Simulation summary

[DFT (PBE)] ScAl5N6 (space group R3): K_0 = 179 GPa
[PET-OMAD-S+D3(BJ) (machine-learned potential)] WMo3S8 (space group Pmm2): K_0 = 81 GPa
[DFT (PBEsol)] alpha-Sn (space group Fd-3m, No. 227): K_0 = 43 GPa; vs lab value: bulk modulus 42.5 GPa (semiconducting form)
[PET-OMAD-S (machine-learned potential)] Nb6PtAl (space group Pm-3): K_0 = 163 GPa
[PET-OMat-S (machine-learned potential)] hexagonal ordered Hf0.5Zr0.5N (space group P-6m2, No. 187): K_0 = 237 GPa
[DFT (PBEsol)] rutile NiF2 (space group P4_2/mnm, No. 136) (remark: not the ground state; doubtful): K_0 = 132 GPa; vs lab value: bulk modulus 119.75 GPa (298 K, isothermal)
[MACE-MPA-0 (machine-learned potential)] trigonal InAl2As3 (space group P3m1, No. 156), using the InAl2Sb3 cell parameters: K_0 = 17 GPa
[PET-MAD-S 1.6+D3(BJ) (machine-learned potential)] IrNbS (space group Pmn21): K_0 = 157 GPa
[GFN1-xTB (tight binding)] monoclinic Al4Ga4P5As3 (space group Cm, No. 8): K_0 = 65 GPa
[MACE-MPA-0+D3(BJ) (machine-learned potential)] tetragonal HfZr2SiO8 (space group I-4, No. 82): K_0 = 214 GPa
[MACE-MPA-0 (machine-learned potential)] tetragonal Hf4TaC5 (space group I4/mmm, No. 139): K_0 = 306 GPa
[AM05] wurtzite InSb (space group P63mc): K_0 = 41 GPa; vs lab value: InSb (F-43m): bulk modulus 46.9 GPa (298 K, adiabatic)
[rigid-ion Morse (force field)] ilmenite-type MgGeO3 (space group R-3): K_0 = 188 GPa; vs lab value: bulk modulus 195 GPa (ilmenite, powder, isothermal, diamond anvil cell XRD)
[optB86b-vdW] tetragonal ordered Ta0.5Nb0.5C (space group P4/mmm, No. 123): K_0 = 321 GPa
[PET-OMat-S (machine-learned potential)] trigonal HfSi3C2Ge2 (space group P3m1, No. 156): K_0 = 103 GPa
[MEAM (force field)] Pt5Ni3 (space group Cmm2): K_0 = 247 GPa
[r2SCAN+SOC] B2 TiRu (space group Pm-3m, No. 221): K_0 = 229 GPa
[PET-OMAD-S (machine-learned potential)] hexagonal Mg2Pd3O8 (space group P6_3mc, No. 186): K_0 = 131 GPa
[DFT (PBEsol)] monoclinic ordered In0.25Ga0.75P (space group Cm, No. 8): K_0 = 79 GPa
[DFT (PBE)] α-Zr (space group P6_3/mmc, No. 194): K_0 = 94 GPa; vs lab value: bulk modulus 91.1 GPa
[GFN1-xTB (tight binding)] rhombohedral ordered Sn0.2Si0.3Ge0.5 (space group R3m, No. 160): K_0 = 68 GPa
[PET-OMat-S (machine-learned potential)] monoclinic SnSi3C2Ge2 (space group Cm, No. 8): K_0 = 101 GPa
[DFT (PBE)] Ni: K_0 = 197 GPa; vs lab value: bulk modulus 186 GPa (300 K)
[DFT (PBEsol)] rhombohedral NaYF4 (space group R-3m, No. 166): K_0 = 54 GPa
[MACE-MPA-0 (machine-learned potential)] cubic perovskite BaVO3: K_0 = 166 GPa
[PET-MAD-S 1.6 (machine-learned potential)] BAlSbAs (space group P1): K_0 = 75 GPa
[GFN1-xTB (tight binding)] trigonal Al3P2As (space group P3m1, No. 156): K_0 = 69 GPa
[CHGNet 0.3.0 (machine-learned potential)] B2 ScRu: K_0 = 175 GPa
[DFT (PBE)] monoclinic ordered AlP0.5As0.5 (space group C2, No. 5): K_0 = 75 GPa
[DFT (PBE)] NaSb (space group P4/mmm), on the lattice of NaPb: K_0 = 20 GPa
[LAK] Pt: K_0 = 208 GPa; vs lab value: bulk modulus 279 GPa
[LAK] cubic LiPbH3 (space group Pm-3m, No. 221), using the LiBaH3 cell parameters: K_0 = 23 GPa